First-principles data

Calculations on PaAl4 (Cmmm) with r²SCAN yield a magnetic moment of 0.00 μ_B/atom.
Calculations on Na4B2O5 (C2/c) with r²SCAN yield a magnetic moment of 0.00 μ_B/atom.
With r²SCAN, we obtain for Ca4Al6O13 (I-43m) a magnetic moment of 0.00 μ_B/atom.
Calculations on Sr₂ZnO₂Cl₂ (No. 139) with r²SCAN yield a magnetic moment of 0.00 μ_B/atom.
Calculations on HfNF (P213) with r²SCAN yield a magnetic moment of 0.00 μ_B/atom.
With r2SCAN+rVV10, we obtain for SnSiS₃ (No. 14) a magnetic moment of 0.00 μ_B/atom.
With r2SCAN+D4, we obtain for CdSb₂O₄ (No. 12) a magnetic moment of 0.00 μ_B/atom.
With r²SCAN, we obtain for LaN (Pnma) a magnetic moment of 0.00 μ_B/atom.
Calculations on KTh2N3 (P-3m1) with r2SCAN+rVV10 yield a magnetic moment of 0.00 μ_B/atom.
Calculations on TbPtAl₂ (No. 63) with r²SCAN (remark: 4f moments left out) yield a magnetic moment of 0.00 μ_B/atom.
With vdW-DF-cx, we obtain for TlLaOF2 (P4/nmm) a magnetic moment of 0.00 μ_B/atom.
Calculations on ZrTiTe₄ (No. 10) with r2SCAN+rVV10 yield a magnetic moment of 0.00 μ_B/atom.
With r²SCAN, we obtain for D022-MgAl₃ a magnetic moment of 0.00 μ_B/atom.
With r²SCAN, we obtain for ZrSnO4 (P2/c) a magnetic moment of 0.00 μ_B/atom.
Calculations on CsLaRu4P4 (P4/mmm) with GGA-PBE yield a magnetic moment of 0.00 μ_B/atom.
Calculations on Pb₂ZnSi₂O₇ (No. 113) with vdW-DF3-opt2 yield a magnetic moment of 0.00 μ_B/atom.
Calculations on Li2TiCl6 (P-31m) with r2SCAN+rVV10 yield a magnetic moment of 0.00 μ_B/atom.
With r²SCAN, we obtain for HoNiSb₂ (No. 129) (remark: 4f moments left out) a magnetic moment of 0.00 μ_B/atom.
With GGA-PBE, we obtain for AuMoS₂ (No. 187) a magnetic moment of 0.00 μ_B/atom.
Calculations on TiNiGe (Pnma) with r²SCAN yield a magnetic moment of 0.00 μ_B/atom.
Calculations on BaRh₃AlP₂ (No. 129) with r²SCAN yield a magnetic moment of 0.00 μ_B/atom.
With r2SCAN+rVV10, we obtain for KPtGe₃ (No. 107) a magnetic moment of 0.00 μ_B/atom.
Calculations on Ba₂PdPt (No. 225) with GGA-PBE yield a magnetic moment of 0.00 μ_B/atom.
Calculations on RbKSiF6 (F-43m) with r²SCAN yield a magnetic moment of 0.00 μ_B/atom.
Calculations on La₂AgIn (No. 225) with GGA-PBE yield a magnetic moment of 0.09 μ_B/atom.
With r²SCAN, we obtain for Ba₂VN₃ (No. 64) a magnetic moment of 0.00 μ_B/atom.
With r²SCAN, we obtain for Sr2HfO4 (Pbca) a magnetic moment of 0.00 μ_B/atom.
With LDA, we obtain for KNaMoO₄ (No. 63) a magnetic moment of 0.00 μ_B/atom.
Calculations on Pb₂TeSe (No. 166) with r2SCAN+rVV10 yield a magnetic moment of 0.00 μ_B/atom.
With r2SCAN+rVV10, we obtain for PbMgCl₆ (No. 5) a magnetic moment of 0.00 μ_B/atom.
With r²SCAN, we obtain for NaPaF₆ (No. 84) a magnetic moment of 0.00 μ_B/atom.
Calculations on PtIrCl₈ (No. 12) with r2SCAN+rVV10 yield a magnetic moment of 0.00 μ_B/atom.